formula  symmetry  functional  result
AuIn2Te  R-3m  r²SCAN+rVV10  V/N 25.7 Å³/atom
tetragonal AlInRh$_{2}$Fe$_{2}$Ti$_{2}$  P$\bar{4}$m2  DFT-r2SCAN  In quadrupolar coupling magnitude 28.1 MHz; highest In NQR frequency 4.68 MHz; electric field gradient V$_{zz}$ at Al 0.11 ×10²¹ V/m²; η of the EFG at Al 0.00; Al quadrupolar coupling magnitude 0.403 MHz; highest Al NQR frequency 0.121 MHz
trigonal AlCo$_{8}$Ta$_{3}$  P3m1  DFT-r2SCAN  net spin magnetisation including spin-orbit coupling 12.41 μB per formula unit
monoclinic V$_{2}$AmNa$_{3}$O$_{8}$  P2$_{1}$/c  DFT-r2SCAN  magnetic moment per atom 0.00 Bohr magnetons per atom